First-principles data

Formula; Symmetry; System; Theory; Remark; Result
ZrTi2S4Se2; P3m1; on the lattice of ZrSn2S4Se2; PBE+D3(BJ); -; "mean NN distance 2.539 Å; ⟨d_NN⟩ (Ti site, 6-fold coordination) 2.521 Å"
Sc2YN3; No. 164; (0001) plane strained biaxially by -2.4%; DFT (PBE); without LO-TO splitting; highest optical phonon frequency at Γ 631 1/cm
HfSe2; No. 194; -; r²SCAN+rVV10; -; V/N 25.3 Å3/atom
CuCoFeTi; No. 99; -; WC; doubtful: it includes the strain energy of another functional's geometry; E_f -0.07 eV atom⁻¹
AlGa3InAs5; No. 5; C2 site ordering, fraction of unlike pairs = 40%; DFT-LDA; doubtful: it includes the strain energy of another functional's geometry; total energy with respect to the Imm2 configuration with 40% unlike-atom pairs -2.349 meV per atom
Ti2SrBaO6; No. 225; -; DFT (PBEsol); -; m_e* 0.56 m_0
Hg2Cd4SeTe5; No. 156; (0001) biaxial strain, ε_∥ = +2.4%, ε_⊥ = 0; DFT (PBEsol); -; "mean NN distance 2.815 Å; minimum first-shell coordination distance d_min of Se 2.698 Å; longest Se bond length in the first coordination shell 2.778 Å"
SnGe9; No. 160; -; AM05; doubtful: the k-mesh, or the interpolation on it, may be too coarse; electronic density of states near the Fermi level (within about 0.2 eV) 0.038 states/eV per atom